Calculated properties

MnFe6PtNi2 [P4mm], Co substituting for Fe (next to 4 Fe and 8 Ni), 8.33% Co by DFT (PBEsol) (remark: doubtful) => density of states within about 0.4 eV of the Fermi level 1.045 states/eV per atom, spin polarisation near the Fermi level -20.61 %, net spin moment of the cell 27.2 μB, largest spin moment on one atom 2.769 μB
Al4CaMg [F-43m, no. 216], Cd substitutional on Al (Cd(Al)), dopant: Cd, 25% by DFT-LDA => density of states within about 0.4 eV of the Fermi level 0.515 states/eV per atom
alpha-nickel(II) molybdate [C2/m, no. 12], Cr substitutional on Ni (Cr(Ni)) (site 2 of 2), site fraction 1/4 by r2SCAN+rVV10 => net spin moment of the cell 8 μB, largest spin moment on one atom 2.369 μB
D022 Ni3W, neutral W-site vacancy (V(W)), simulation box of 36 atoms by r2SCAN meta-GGA => density of states within about 0.4 eV of the Fermi level 0.604 states/eV per atom